First-principles data

With r²SCAN ΔSCF, we obtain for an O atom (neighbours Zn at 2.07 Å (which has 4 O), In at 2.20 Å (5 O), In at 2.29 Å (5 O), In at 2.36 Å (5 O); 2.4 Å from the defect) at an O vacancy holding one H (charge -1; as H on metal; the missing O was bonded to 3 In; nearest metals In at 1.9 Å, In at 2.0 Å, In at 2.2 Å, Zn at 3.0 Å and In at 3.1 Å) in amorphous InGaZnO₄ (remark: not checked against measurements; a learned potential made the glass; it may ionize in a larger cell; metals trap two of the electrons, and in HSE06 such forms are almost never as stable as charge +1; without the cell's charged background, about 0.2 eV higher per unit of positive charge) a core-level O 1s binding-energy shift (relative to its element's mean in the defect-free film) of -0.66 eV.